r2SCAN+rVV10 gives the band of the Si-Si stretch of SiH bonded to two Cl and Si (mixed with the motion of the slab's own bonds; symmetric Si-Cl stretch of Cl bonded to Si; one mode per cell) at the reacting site after the step SiH2Cl2(g) → SiHCl2* + H* (at the two atoms of one dimer (bare Si and bare Si)) on clean Si0.5Ge0.5(001)-2×1 (2.5 nm² cell) (remark: the product may have lower forms) an avg. bond length (stretching bonds) of 2.318 angstrom, an axial component of the bond's Cartesian interatomic force constant of 9.9 eV/Å² and a proportion of the band due to the named motion of 29 %.
DFT (r2SCAN) predicts that vacancy-assisted ruthenium migration in HfB2 (hafnium diboride) [#191] (on Hf's site, paired with a vacancy of Hf) has a Bader charge on Ru in the most stable configuration of 0.27 e, a local magnetic moment on Ru in the most stable configuration of 0.0 μB, a ground-state relaxation volume of -7.5 Å³, a minimum Ru-B distance in the ground state of 2.42 angstrom and a minimum Ru-Hf distance in the ground state of 3.06 angstrom.
hybrid DFT (HSE06) gives a vacancy of Hf in HfSiO4 [I41/amd] (in its lowest form at each charge) (remark: not checked against measurements) a relaxation volume in charge state -2 with the Fermi level at the valence band maximum of 8.1 Å³, a relaxation volume (charge state -2, electron reservoir at the CBM) of 0.2 Å³, a dE_f/dε_∥ ((001) biaxial strain, tension positive, charge state -2, E_F = E_VBM) of -102 meV/%, a minimum ∂E_form/∂ε over orientations, uniaxial tension along [100] with lateral relaxation, charge state -2, Fermi level at E_v of -108 meV/% and a max ∂E_form/∂ε for [100] uniaxial stress, tension positive, maximum taken over orientations, charge state q = -2, ε_F = VBM of 11 meV/%.
r2SCAN+rVV10 gives one Ru atom on a perfect, vacancy-free 1H-WSe2 ML sheet (freestanding) (where it lands, in a periodic sheet of 81 atoms) a HOMO energy relative to the vacuum level on the atom's side of -4.79 eV and an E_LUMO − E_vac (atom side) of -3.89 eV.
hybrid DFT (HSE06) predicts that a Pt(Si)-H(i) pair in diamond cubic silicon (charge 0, spin 1/2, about Cs symmetry, nucleus: Pt with 1 H at 1.62 Å and 4 Si at 2.37 to 2.38 Å, part of the defect and with the most spin) has a ∫(ρ↑ − ρ↓) dV over the atom's Voronoi cell of 0.198 electrons, a s contribution to the site's PAW-sphere spin magnetisation of -0.001 electrons, a net p-electron spin within the atom's projector augmented-wave sphere of 0.027 electrons and a d-projected spin magnetization within the atom's PAW sphere of 0.051 electrons.
r2SCAN+rVV10 gives the reaction O-H* + InMe3 → O-InMe2* + CH4 (first ligand exchange) on hydroxylated MgO(111), with 13.1 bridging OH per nm² (0.91 nm² cell) a top of the slab's occupied states referenced to vacuum after the step once any gaseous product has left of -4.95 eV, a lowest unoccupied eigenvalue of the final-state slab (E_vac = 0, any gas-phase product removed) of -1.70 eV and an outward dipole of the supercell after the reaction and removal of any gaseous by-product, minus that of the pre-reaction surface of -0.58 e Å.
DD-PBE0 on HSE06 geometries gives v(O) in HfZrO4 (HZO) [#7] (polar orthorhombic phase, Hf and Zr in alternate (001) planes, charge -1, spin 1/2, on the O site with 2 Hf and 2 Zr at a mean 2.19 Å, about C1 symmetry, nucleus: Zr with 6 O at 2.10 to 2.42 Å, with the most spin) a ∫(ρ↑ − ρ↓) dV over the atom's Voronoi cell of 0.291 electrons.
rev-vdW-DF2 gives the loss of one F atom from adsorbed MoO2F to the Mo(111) surface, leaving MoO2* and F* (remark: this method missed its lab check; the saddle has no imaginary mode on a rigid slab) an energy barrier for the surface reaction from the adsorbed initial state of 0.29 eV.